Calculations on gaseous Mg(OH)(Me-amd)⁺ (doublet, cation of: (N,N'-dimethylacetamidinato)(hydroxo)magnesium) with ωB97X-D3(BJ) yield a zero-point vibrational energy of 3.903 eV.